First-principles data

compound; space group; case; method; remark; result
hydroxylated m-ZrO2(-111) (2.3 terminal OH, 2.3 bridging OH, 2.3 H2O per nm²); -; etch step HBr(g) → Br (on 1 Zr) + H (on 1 O) (HBr splitting its H-Br bond, starting over Zr and O), 1.33 nm² supercell; r2SCAN+rVV10; -; "ZPE correction to Ea (adsorbed state → TS) -0.01 eV; vibrational zero-point correction to the saddle-point energy relative to the infinitely separated reactants 0.03 eV; ZPE correction to the reactant adsorption energy 0.04 eV; vibrational zero-point correction to the product energy with respect to the infinitely separated reactants 0.15 eV"
an O vacancy with added H near the interface of Si4O5N2 on Si(001); -; 0.6 Å into the amorphous Si4O5N2 from interface 1; TASK; "one site in one model; the same calculation in HSE06 missed its lab check"; "thermodynamic charge-state transition energy (+1/0) from the top of the silicon valence band 0.11 eV; thermodynamic charge-state transition energy (0/-1) from the top of the silicon valence band 0.29 eV"
amorphous mixed oxide of indium, gallium and zinc in the atomic proportions 3:2:1; -; "In atom (with a share of the trapped electrons; neighbours O at 2.11, 2.13 and 2.18 Å; nearest metal In at 2.88 Å; 3.01 Å from the defect) at interstitial H (charge -1; as a hydroxyl; nearest metals Ga at 2.6 Å, In at 2.7 Å, In at 2.8 Å, In at 3.0 Å and In at 3.4 Å)"; r²SCAN; "not checked against measurements; a learned potential made the glass; it may ionize in a larger cell; metals trap two of the electrons, and in HSE06 such forms are almost never as stable as charge +1; without the cell's charged background, about 0.2 eV higher per unit of positive charge; with the core hole its sign may differ"; "initial-state chemical shift of the In 1s binding energy from its mean in the defect-free film 0.03 eV; defect-induced initial-state shift in the In 1s binding energy of the same atom -0.20 eV"
one extra Ge atom in porous carbon-doped silicon oxide (SiCOH) with two methyl groups for each three Si; -; average of the lowest-energy sites of the cells; r²SCAN; "not checked against measurements; the glass is a bond-switching model"; "transition level ε(2+/+) measured from the VBM 1.57 eV; transition level ε(+/0) measured from the VBM 1.66 eV"
α-cristobalite SiO2(101) with 4.9 single silanols per nm²; -; "band of the bend of OH bonded to Si (mixed with the Si-O stretch of OH bonded to Si; motion of the slab's own bonds; the 3rd highest in wavenumber of 3 such; 2 modes per cell) at the reacting site before the step Hf-O-H* + HfCl4 → Hf-O-HfCl3* + HCl (earlier: HfCl4 binds at O-H and loses Cl as HCl, then H2O replaces the grafted group's Cl with OH, releasing HCl (three times)), 1.6 nm² cell"; r2SCAN+rVV10; such values missed their lab check in r2SCAN+rVV10; "ω_harm (lowest mode of the band) 876 cm^-1; ν̃_harm of the band's highest-wavenumber component 903 cm^-1; harmonic vibrational wavenumber for light polarised along the surface normal 903 cm^-1; band position (harmonic, electric vector parallel to the surface) 879 cm^-1"
wurtzite AlN; P63mc; Ca on Al's site next to Hf on Al's site, charge +1, spin 1/2, about C1 symmetry, nucleus: Ca with 5 N at 2.16 to 2.76 Å, part of the defect, 2.19 Å from the atom with the most spin; HSE; -; "Voronoi atomic spin population ρ 0.048 electrons; s contribution to the site's PAW-sphere spin magnetisation 0.005 electrons; p-orbital spin population in the atom's PAW sphere 0.015 electrons; d contribution to the site's PAW-sphere spin magnetisation 0.031 electrons"
amorphous In-Ga oxide (In:Ga = 1:5); -; In atom (bonded to 6 O at 2.12 to 2.30 Å), defect-free, quenched sample 8; LAK on r2SCAN geometries; "such values missed their lab check, which had only other elements; a learned potential made the glass; the sign means little, as η is near 1"; nuclear quadrupole interaction constant C_Q(¹¹⁵In) 188 MHz
reaction Hf(cyclo[CCHCHCHCH])Cp(NH)* → HfCp(NH)* + cyclo[CCHCHCHCH]* on Hf/N-terminated HfN(100); -; -; r2SCAN+rVV10//rev-vdW-DF2; this method puts whole depositions too far uphill; reaction energy with each species adsorbed separately 0.89 eV
amorphous oxide of In and Ga in the atomic ratio 2:1; -; "In atom (bonded to 6 O; 3.61 Å from the defect) at an O vacancy holding one H (charge +1; as H on metal; the missing O was bonded to 4 In; nearest metals In at 2.0 Å, In at 2.3 Å, In at 2.4 Å, In at 2.5 Å and In at 3.3 Å)"; LAK on r2SCAN geometries; "such values missed their lab check, which had only other elements; a learned potential made the glass; includes a lasting rearrangement of the glass"; nuclear quadrupole interaction constant C_Q(¹¹⁵In) -156 MHz
gallium dangling bond back-bonded to three N atoms with an H atom added, near the interface of Si3N4 on the polar faces of Al0.25Ga0.75N; -; 0.6 Å into Al0.25Ga0.75N from its metal-face (0001) plane, which forms interface 1 with Si3N4; HSE; "one site in one model; the defect moves or rebonds away from this site; a lower structure may be missing; not checked against measurements"; Eb (positive = bound) vs. H_i at 5.8 Å depth in Al0.25Ga0.75N, EF = E_CBM of Al0.25Ga0.75N 0.96 eV
GaN(0001), with OH on three in four of the top Ga atoms and H2O on the rest; -; "F atom (in F6Mo; bonded to Mo; accepting an H bond from O; one of 4 alike) of reacted MoF6 (turned into F6MoO (with O from the slab, on Ga)), coverage 0.95 per nm²"; r2SCAN+rVV10; "the slab has an unscreened polarization field; the surface is metastable, as it has a lower form; other products may be lower"; "length of the F–Mo bond 1.89 angstrom; acceptor···H separation in the H bond accepted from O–H 1.91 angstrom; height z (z = 0 at the top heavy atom of the adsorbate-free surface) 2.0 angstrom"
reaction H2* + Cl* → HCl* + H* on Al-terminated Al3Ta(110) precovered with 8.6 Cl per nm²; -; 1.4 nm² surface supercell; rev-vdW-DF2; "the layer has a lower arrangement that the search missed; the surface itself rearranges; may include a further rebuilding of the surface"; "hydrogen–hydrogen distance in the transition structure (bond being broken) 1.26 angstrom; forming H-Cl bond distance at the TS 1.42 angstrom; magnitude of the imaginary frequency at the transition state in the rigid-slab approximation 475 cm^-1; net adsorbate charge at the transition state from Bader analysis -0.89 e; zero-point energy contribution to the forward activation barrier 0.04 eV"